DFT results

Ru(0001) with one hcp-bound O atom per four top-layer Ru atoms (2×2 periodicity), Cl atom (bonded to W; one of 2 alike) of intact adsorbed WCl5, surface concentration Γ = 0.99 nm⁻² by r2SCAN+rVV10 -> Cl–W bond length 2.32 angstrom, vertical position with respect to the top non-H surface atom prior to adsorption 2.7 angstrom